| compound | system | functional | remark | result |
|---|---|---|---|---|
| bare Mo(110) slab | reaction [C5H7O2]* + Mo(C6H6)2 → [C5H7O2]Mo(C6H6)* + C6H6 at a full inhibitor layer of acetylacetone (enol) (bound by Hacac → C5H7O2* + ½ H2; 3.3 per nm²), 1.54 nm² cell | rev-vdW-DF2//r²SCAN+rVV10 | not checked against measurements; a structure isn't fully relaxed; the separated products may be too high | reaction energy including product desorption, relative to the separated reactants 1.91 eV |
| amorphous SiO2 with 4.1 OH per nm² | reaction O-H* + Hf(NMe2)4 → O-Hf(NMe2)3* + HNMe2 (Hf(NMe2)4 = tetrakis(dimethylamido)hafnium) at a full inhibitor layer of 1,3-diisopropylimidazol-2-ylidene (bound by IiPr + H* → C9H17N2*; 0.7 per nm²), 1.45 nm² cell | HSE06-D3(BJ)//r²SCAN+rVV10 | not checked against measurements; one patch of a glass that a learned potential made; the slab has a lower form | reaction energy before product desorption, relative to the separated reactants -2.26 eV; reaction energy including product desorption, relative to the separated reactants -1.67 eV |
| bare Ru(0001) slab | reaction [C2H5O]* + Hf(NMe2)4 → NMe2* + [C2H5O]Hf(NMe2)3 (Hf(NMe2)4 = tetrakis(dimethylamido)hafnium) at a full inhibitor layer of ethanol (bound by EtOH → C2H5O* + ½ H2; 5.7 per nm²), 1.57 nm² cell | r²SCAN+rVV10 | not checked against measurements; the separated products may be too high | reaction energy including product desorption, relative to the separated reactants 1.16 eV |
| elementary step CH3CH* + * → CH2CH* + H* on W(110) | - | r²SCAN+rVV10//rev-vdW-DF2 | not checked against measurements | ΔE_rxn (species adsorbed separately) -0.95 eV |